N_O defect near the interface between amorphous Al2O3 and the amorphous InGa3Zn2O8 beneath it, 1.2 Å into the amorphous Al2O3 from interface 1, at a site bonded to 2 Al + 1 Ga, Fermi level at the VBM of amorphous InGa3Zn2O8, against N2 molecules and O2 molecules by r2SCAN meta-GGA (remark: one site in one model; not checked against measurements) -> defect formation energy in charge state 0 4.93 eV, defect formation energy in charge state -1 6.07 eV
a free-standing (-111) film of 6 cation layers cut from monoclinic (P21/c) ZrO2, with 2 H2O taken up on each face, doped with 2 Y for Zr and 1 O vacancy per 44 Å² cell, dopants in the outermost cation layer by r2SCAN+rVV10 (remark: not checked against measurements; sensitive to the arrangement of H; the k-mesh can miss a band edge) -> ionization energy (IE) on the side nearer the dopant atoms 5.19 eV, ionization energy at the surface far from the dopants 6.64 eV, depth of the conduction band minimum below the vacuum level of the face near the dopants 0.97 eV, electron affinity of the far surface 2.42 eV, theoretical bandgap (counting any surface states) 4.22 eV